HISS gives Sn on Ga's site near the interface of amorphous Al2O3 on amorphous InGa3Zn2O8 (6.3 Å into the amorphous InGa3Zn2O8 from interface 1, at a site bonded to 4 O) (remark: one site in one model; shallow levels aren't counted) a stable charge across the gap of amorphous InGa3Zn2O8 of 1 e.
HSE06 predicts that Ti_Ga near the a-HfO2/a-InGa3Zn2O8 interface (at a depth of 0.5 Å in amorphous InGa3Zn2O8 from interface 2, 4-fold coordinated by O) (remark: one site in one model; shallow levels aren't counted; includes a wider rearrangement of the stack) has a stable charge across the gap of amorphous InGa3Zn2O8 of 1 e.